Calculated properties

CuPt-ordered InGaSb2, neutral antisite antimony on the indium sublattice, calculated in a cell of 28 atoms by DFT-PBE → average outward movement of the atoms coordinating the defect site 0.093 angstrom, max. displacement of host atoms 0.139 angstrom
MgZn3O4 in Pm, neutral zinc vacancy (site 1 of 3), calculated in a cell of 32 atoms by DFT-PBE → average outward movement of the atoms coordinating the defect site 0.235 angstrom, max. displacement of host atoms 0.318 angstrom
HfZrCu2Si4 in P4mm, neutral Si-on-Cu antisite, 32-atom cell by DFT-PBE → average outward movement of the atoms coordinating the defect site 0.026 angstrom, max. displacement of host atoms 0.131 angstrom
GeSi7 in P-43m, neutral silicon vacancy (next to 1 Ge and 3 Si), calculated in a cell of 32 atoms by DFT-PBEsol → average outward movement of the atoms coordinating the defect site -0.172 angstrom, max. displacement of host atoms 0.350 angstrom
Hg6Se5Te in P3m1, neutral mercury vacancy (site 3 of 6), calculated in a cell of 36 atoms by DFT-r2SCAN → average outward movement of the atoms coordinating the defect site -0.175 angstrom, max. displacement of host atoms 0.272 angstrom
Ge7Si in R3, neutral germanium vacancy (site 2 of 3), calculated in a cell of 32 atoms by DFT (LDA) → average outward movement of the atoms coordinating the defect site -0.421 angstrom, max. displacement of host atoms 0.964 angstrom
Mo2STe3 in P3m1, neutral antisite sulfur on the molybdenum sublattice (next to 6 Te), calculated in a cell of 24 atoms by rev-vdW-DF2 → average outward movement of the atoms coordinating the defect site 0.177 angstrom, max. displacement of host atoms 0.594 angstrom
Ti3CN2 in C2/m, neutral titanium vacancy (site 2 of 4), calculated in a cell of 36 atoms by DFT-r2SCAN → average outward movement of the atoms coordinating the defect site 0.083 angstrom, max. displacement of host atoms 0.125 angstrom
Hf3Ti2NbN6 in Pm, neutral Hf vacancy (site 1 of 3), 24-atom cell by DFT-PBE → average outward movement of the atoms coordinating the defect site 0.079 angstrom, max. displacement of host atoms 0.134 angstrom
MgGeO3 in P1, neutral Mg vacancy (6-fold site), 30-atom cell by DFT-PBE → average outward movement of the atoms coordinating the defect site 0.176 angstrom, max. displacement of host atoms 0.434 angstrom
spinel CdIn2O4, neutral indium vacancy, calculated in a cell of 28 atoms by DFT-PBE → average outward movement of the atoms coordinating the defect site 0.250 angstrom, max. displacement of host atoms 0.274 angstrom
MnFeCoNi5 in P4/mmm, neutral antisite cobalt on the nickel sublattice (next to 4 Mn and 8 Ni), calculated in a cell of 32 atoms by DFT-PBEsol → average outward movement of the atoms coordinating the defect site -0.005 angstrom, max. displacement of host atoms 0.012 angstrom
ScInO3 in R3c, neutral oxygen vacancy, calculated in a cell of 40 atoms by DFT-PBEsol → average outward movement of the atoms coordinating the defect site -0.053 angstrom, max. displacement of host atoms 0.479 angstrom
In2SbBi in R3m, neutral antisite antimony on the bismuth sublattice, in-plane biaxial strain of +0.8%, (0001) orientation (pseudocubic {111}), 28-atom simulation cell by DFT-PBEsol → average outward movement of the atoms coordinating the defect site -0.059 angstrom, max. displacement of host atoms 0.062 angstrom
Hf2TiVO8 in Pm, neutral oxygen vacancy (site 6 of 8), calculated in a cell of 24 atoms by DFT-PBEsol → average outward movement of the atoms coordinating the defect site -0.093 angstrom, max. displacement of host atoms 0.188 angstrom
SnSi2Ge3 in P3m1, neutral Sn-on-Si antisite (site 1 of 2), 24-atom cell by DFT-r2SCAN → average outward movement of the atoms coordinating the defect site 0.152 angstrom, max. displacement of host atoms 0.217 angstrom